DFT results

Hg3PoF6 (R-3) was studied in the Bethe-Salpeter equation (on r²SCAN's bands), where its BSE-calculated electron–hole binding energy of the lowest-lying spin-singlet exciton equals 0.545 eV, its E(first bright exciton) − E(S1) equals 0.000 meV, its total oscillator strength of the lowest bright exciton equals 7.91 per nm³, its polarization-maximized oscillator strength of the lowest bright excitonic transition equals 23.7 per nm³ and its singlet–triplet energy gap ΔEST equals 848.6 meV.
BaSrYSbO6 (F-43m) was studied in the Bethe-Salpeter equation (on r²SCAN's bands), where its BSE-calculated electron–hole binding energy of the lowest-lying spin-singlet exciton equals 0.450 eV and its singlet–triplet energy gap ΔEST equals 208.4 meV.
Within the Bethe-Salpeter equation (on r²SCAN's bands), CuNbCl6 (R3) is found to have a BSE-calculated electron–hole binding energy of the lowest-lying spin-singlet exciton of 0.603 eV, a total oscillator strength of the lowest bright exciton of 1.01 per nm³ and a singlet–triplet energy gap ΔEST of 43.3 meV.
Within the Bethe-Salpeter equation (on r²SCAN's bands), TiSnO4 (Cmm2) is found to have a BSE-calculated electron–hole binding energy of the lowest-lying spin-singlet exciton of 0.444 eV and a singlet–triplet energy gap ΔEST of 33.1 meV.